DFT results

ScBAl2N4 (space group P-42m)
functional: DFT-PBEsol
remark: without LO-TO splitting
top zone-centre optical mode: 767 cm^-1

NaLiBi2O6 (space group R3)
functional: DFT-PBE
remark: without LO-TO splitting
top zone-centre optical mode: 582 cm^-1

ordered InP0.2As0.8 (space group R3m)
functional: GFN1-xTB (tight binding)
remark: without LO-TO splitting
top zone-centre optical mode: 337 cm^-1

ScInO3 (space group R3c)
functional: MACE-MPA-0 (machine-learned potential)
remark: without LO-TO splitting
top zone-centre optical mode: 606 cm^-1